First-principles data

## reaction of HF with Sc(OH)F(H2O)–OSc(OH)2(H2O) (model compound for Sc2O3) that cleaves the Sc–O linkage in aqueous solution, 3 additional explicit H₂O, etchant at 1 mol L⁻¹, path starting with binding of the new group at the metal center
LC-ωPBE-D3(BJ)/SMD//B3LYP-D4 results
remark: this method missed its lab check; the metal has fewer neighbors than in many solids, so may react far more easily than its film; the metal may hold too few waters; ωB97M-V's barriers on metals are below measured ones; forms with a further bridge, which can be much lower, were left out
Gibbs energy barrier at 25 °C (largest rise from the reactants or any minimum reached first): 46.6 kJ/mol
log10 of the Eyring rate per bond in s⁻¹ (25 °C, 1 mol/L of etchant): 4.6

## the aqueous cleavage of the Si-C bond of Si(OH)3-CH2NH2 (a cluster model of a low-k film, as made or after a plasma) by HF2⁻, 3 further explicit waters, etchant at 1 mol/L, associative path
r2SCAN-D4/SMD//B3LYP-D4 results
remark: this method missed its lab check; B3LYP-D4 and ωB97M-V disagree, so the saddle may be misplaced
Gibbs energy barrier at 25 °C (largest rise from the reactants or any minimum reached first): 109.5 kJ/mol
log10 of the Eyring rate per bond in s⁻¹ (25 °C, 1 mol/L of etchant): -6.4

## cleavage of the Si–O bond in Si(CH3)3-OSiH3, a molecular model of low-k organosilicate glass, by the F⁻ ion in water, associative attack at 1 molar etchant, with 3 more water molecules included explicitly
r2SCAN-D4/SMD//B3LYP-D4 results
remark: this method missed its lab check
Gibbs energy barrier at 25 °C (largest rise from the reactants or any minimum reached first): 87.7 kJ/mol
log10 of the Eyring rate per bond in s⁻¹ (25 °C, 1 mol/L of etchant): -2.6

## aqueous oxidation of the Si-Si bond of SiF-Si under the dimer of a nine-atom cage cut from Si(100) and capped with H (a cluster model of silicon) by H2O2, 1 M etchant, +3 explicit H2O, multi-step oxidation
ωB97M-V/C-PCM//B3LYP-D4 results
remark: this method missed its lab check
Gibbs energy barrier at 25 °C (largest rise from the reactants or any minimum reached first): 97.3 kJ/mol
log10 of the Eyring rate per bond in s⁻¹ (25 °C, 1 mol/L of etchant): -4.2

## aqueous oxidation of the Si-Si bond of Si(AsH2)(SiH3)(OH)-SiH3 (a cluster model of silicon with arsenic) by H2O2, 1 M etchant, +3 explicit H2O, multi-step oxidation
LC-ωPBE-D3(BJ)/SMD//B3LYP-D4 results
remark: this method missed its lab check
Gibbs energy barrier at 25 °C (largest rise from the reactants or any minimum reached first): 126.4 kJ/mol
log10 of the Eyring rate per bond in s⁻¹ (25 °C, 1 mol/L of etchant): -9.4

## aqueous cleavage of the Si-C bond of Si(OH)3-CH=CH2 (a cluster model of a low-k film, as made or after a plasma) by water, in pure water, 3 extra waters treated explicitly, direct reaction without adduct formation, not the most favorable pathway found
ωB97M-V/C-PCM//B3LYP-D4 results
remark: this method missed its lab check
Gibbs energy barrier at 25 °C (largest rise from the reactants or any minimum reached first): 181.7 kJ/mol

## aqueous-phase reaction of H3PO4 with the cyclic silicon nitride cluster Si(OH)2NH(SiH2NH)3 that breaks the Si–N bond of Si(OH)2-NH, associative attack at 1 molar etchant, with 3 more water molecules included explicitly
r2SCAN-D4/SMD//B3LYP-D4 results
remark: this method missed its lab check; ωB97M-V's Si-N barriers are far below those from measured etch rates
Gibbs energy barrier at 25 °C (largest rise from the reactants or any minimum reached first): 34.3 kJ/mol
log10 of the Eyring rate per bond in s⁻¹ (25 °C, 1 mol/L of etchant): 6.8

## aqueous cleavage of the Si-C bond of Si(OH)3-CH2Cl (a cluster model of a low-k film, as made or after a plasma) by OH⁻, associative attack at 1 molar etchant, with 3 more water molecules included explicitly
r2SCAN-D4/SMD//B3LYP-D4 results
remark: this method missed its lab check
Gibbs energy barrier at 25 °C (largest rise from the reactants or any minimum reached first): 97.9 kJ/mol
log10 of the Eyring rate per bond in s⁻¹ (25 °C, 1 mol/L of etchant): -4.4